Calculated properties

Compound  Space group  System  Method  Volume [Å³ per atom]
orthorhombic Ga4Zr3  Immm  -  GGA-PBEsol  18
orthorhombic ordered Zn3Ga0.5Al0.5  Cmmm  Cmmm order  GGA-PBEsol  15
tetragonal HfAgBaKS4  P-42c  -  GGA-PBEsol  27
monoclinic ordered GaI0.5Br0.5  C2/m  -  HSE06+D3  36